{"compound": "sapphire (Al₂O₃)", "system": "zinc-chlorine pair (Zn_Al–Cl_O), charge +1, spin 1/2, about C1 symmetry, nucleus: O with 3 Al at 1.82 to 1.92 Å, 2.68 Å from the atom with the most spin", "method": "DFT-HSE06", "p-projected spin magnetization within the atom's PAW sphere [electrons]": 0.022}
{"compound": "HfZrO4", "space_group": "Pc", "system": "Ga on Hf's site next to La on Hf's site, polar orthorhombic phase, Hf and Zr in alternate (001) planes, charge -1, spin 1/2, about C1 symmetry, nucleus: O with 1 O at 2.09 Å, 1 Hf at 2.13 Å and 2 Zr at 2.15 to 2.24 Å, with the most spin", "method": "DFT-HSE06", "remark": "this charge is never the stable one", "p-projected spin magnetization within the atom's PAW sphere [electrons]": 0.441}
{"compound": "cubic Y2O3", "space_group": "Ia-3", "system": "Hf on Y's site next to interstitial H, charge +1, spin 1/2, on the Y site with 6 O at a mean 2.28 Å, about C1 symmetry, nucleus: O with 4 Y at 2.27 to 2.33 Å and 1 H at 2.38 Å, 2.38 Å from the atom with the most spin", "method": "DFT-HSE06", "remark": "this charge is never the stable one", "p-projected spin magnetization within the atom's PAW sphere [electrons]": 0.080}
{"compound": "wurtzite AlN", "space_group": "P6₃mc", "system": "substitutional osmium impurity at the aluminum site (Os_Al), charge +3, spin 1, about C3v symmetry, nucleus: N with 1 Os at 1.86 Å and 3 Al at 2.00 to 2.03 Å, 1.86 Å from the atom with the most spin, mean of 3 alike", "method": "DFT-HSE06", "p-projected spin magnetization within the atom's PAW sphere [electrons]": 0.084}
{"compound": "h-BN", "space_group": "P6₃/mmc", "system": "hydrogen-boron pair (Hᵢ–B_N), at the measured lattice, charge 0, spin 1/2, about Cs symmetry, nucleus: N with 3 B at 1.43 to 1.46 Å, 2.55 Å from the atom with the most spin, mean of 2 alike", "method": "DFT-HSE06", "p-projected spin magnetization within the atom's PAW sphere [electrons]": 0.015}
{"compound": "quartz (SiO₂)", "space_group": "P3₂21", "system": "sulfur-carbon pair (S_O–C_Si), charge -1, spin 1/2, about C1 symmetry, nucleus: O with 1 C at 1.36 Å and 1 Si at 1.63 Å, 1.36 Å from the atom with the most spin", "method": "DFT-HSE06", "remark": "a lower, rearranged state exists", "p-projected spin magnetization within the atom's PAW sphere [electrons]": 0.065}
{"compound": "monoclinic ZrO₂", "system": "substitutional scandium impurity at the zirconium site (Sc_Zr), charge +1, spin 1, about C1 symmetry, nucleus: O with 3 Zr at 2.06 to 2.14 Å, 2.73 Å from the atom with the most spin", "method": "DFT-HSE06", "remark": "a lower, rearranged state exists", "p-projected spin magnetization within the atom's PAW sphere [electrons]": 0.033}
{"compound": "monoclinic HfO2", "space_group": "P21/c", "system": "La on Hf's site next to Zr on Hf's site, charge +1, spin 1, about C1 symmetry, nucleus: O with 1 O at 2.10 Å and 4 Hf at 2.20 to 2.45 Å, 4.9 Å from the atom with the most spin", "method": "DFT-HSE06", "p-projected spin magnetization within the atom's PAW sphere [electrons]": 0.381}
{"compound": "β-Ga₂O₃", "space_group": "C2/m", "system": "magnesium-fluorine pair (Mg_Ga–F_O), charge +1, spin 1/2, on the O site with 3 Ga at a mean 1.91 Å and the Ga site with 6 O at a mean 2.00 Å, about C1 symmetry, nucleus: O with 3 Ga at 1.85 to 1.93 Å, 2.77 Å from the atom with the most spin", "method": "DFT-HSE06", "p-projected spin magnetization within the atom's PAW sphere [electrons]": 0.026}
{"compound": "α-GaN", "system": "zinc-arsenic pair (Zn_Ga–As_N), charge 0, spin 1/2, about Cs symmetry, nucleus: N with 3 Ga at 1.92 to 1.93 Å and 1 Zn at 1.96 Å, 3.27 Å from the atom with the most spin", "method": "DFT-HSE06", "p-projected spin magnetization within the atom's PAW sphere [electrons]": 0.047}
{"compound": "hafnon (HfSiO₄)", "system": "phosphorus-boron pair (P_Si–B_Si), charge +1, spin 1/2, about Cs symmetry, nucleus: O with 1 B at 1.62 Å and 2 Hf at 2.32 to 2.36 Å, with the most spin", "method": "DFT-HSE06", "p-projected spin magnetization within the atom's PAW sphere [electrons]": 0.689}
{"compound": "rutile GeO₂", "space_group": "P4₂/mnm", "system": "substitutional arsenic impurity at the germanium site (As_Ge), charge 0, spin 1/2, about D2h symmetry, nucleus: O with 2 Ge at 1.87 to 1.91 Å and 1 As at 1.93 Å, 1.93 Å from the atom with the most spin, mean of 4 alike", "method": "DFT-HSE06", "remark": "this charge is never the stable one", "p-projected spin magnetization within the atom's PAW sphere [electrons]": 0.076}
{"compound": "beta-Si₃N₄", "system": "substitutional bismuth impurity at the silicon site (Bi_Si), charge -2, spin 1/2, about Cs symmetry, nucleus: N with 3 Si at 1.73 to 1.77 Å, 3.06 Å from the atom with the most spin, mean of 2 alike", "method": "DFT-HSE06", "p-projected spin magnetization within the atom's PAW sphere [electrons]": 0.014}
{"compound": "tetragonal rutile SnO₂", "system": "substitutional chromium impurity at the tin site (Cr_Sn), charge 0, spin 1, about D2h symmetry, nucleus: O with 1 Cr at 1.96 Å and 2 Sn at 2.08 Å, 1.96 Å from the atom with the most spin, mean of 4 alike", "method": "DFT-HSE06", "p-projected spin magnetization within the atom's PAW sphere [electrons]": -0.013}